Calculated properties

formula, space group, functional, lowest plasma energy Ep over electric-field directions [eV], second-highest principal plasma energy divided by the highest, planar-surface αs [%], visible light transmission (VLT) at 10 nm film thickness [%], localized surface plasmon resonance quality factor −ε1/ε2 at 633 nm, reflectance (633 nm) [%]
Ba3AlO4, "I4/mcm, #140", r2SCAN, 1.39, 0.74, 85, 80, 0.00, 15